{"compound": "Lu2S2Te", "space_group": "Immm", "method": "r²SCAN", "orientationally averaged effective hole mass (harmonic average) [m_0]": 0.332}
{"compound": "Ca3FeN3", "space_group": "Cmcm", "system": "(001) surface, 12.4 Å film", "method": "r²SCAN", "maximum local spin moment [μB]": 2.315}
{"compound": "MoTa4 (100)", "space_group": "I4/m", "system": "7.3-Å-thick slab", "method": "r²SCAN", "electronic density of states near the Fermi level (within about 0.2 eV) [states/eV per atom]": 0.921}
{"compound": "LiAlTe2 (lithium aluminum telluride)", "space_group": "I-42d", "system": "(110) slab, 11.2-Å-thick slab", "method": "HISS", "computed band gap [eV]": 3.14}
{"compound": "YRuO3", "space_group": "Pnma", "system": "(001) surface, 7.7 Å film", "method": "r²SCAN", "electronic density of states near the Fermi level (within about 0.2 eV) [states/eV per atom]": 0.231, "spin polarization near EF [%]": -96.62}
{"compound": "ScBa2AsO6", "space_group": "Fm-3m", "system": "substitutional N impurity at the O site (N(O)), site fraction 1/24", "method": "r²SCAN", "M_tot per cell [μB]": 1, "maximum local spin moment [μB]": 0.623}
{"compound": "W3NbS7Se", "space_group": "Cm", "system": "neutral S self-interstitial (S(i)), supercell size: 24 atoms, reference: pure elements", "method": "HSE06+D3(BJ)", "remark": "doubtful: it includes the strain energy of another functional's geometry", "defect formation enthalpy ΔHf [eV]": 1.96}
{"compound": "Pd4LaGe2 (001)", "space_group": "P4_2/mnm", "system": "7.9-Å-thick slab", "method": "r²SCAN", "vacuum work function [eV]": 3.93}